Calculated properties

We ran DFT (LDA) on COSe in #160 (cell parameters taken from COS) and found that its hole mass (harmonic mean over directions) is 1.731 m_e, its shear modulus (Hill average) is 10.69 GPa, its Young's modulus (Hill average) is 27.69 GPa, its elastic constant C11 is 29.02 GPa and its elastic constant C12 is 14.14 GPa.
We ran PBEsol+DMFT on Co2Ag3Cu3 in Amm2 (+4.5% shear strain between [010] and [001]) and found that its largest lasting moment of a d shell in the paramagnet is 1.311 μB, its largest instantaneous moment of a d shell is 1.714 μB and its mass enhancement of the quasiparticles is 3.651.
When CaSiSe₃ in #221 is calculated with DFT-HSE06, the lowest optical phonon at the zone centre (negative if imaginary) is -129.2 cm⁻¹.
We ran DFT-HSE06 on ZnWO₄ in #88 and found that its calculated smallest direct gap is 3.826 eV and its hole mass (harmonic mean over directions) is 2.967 m_e.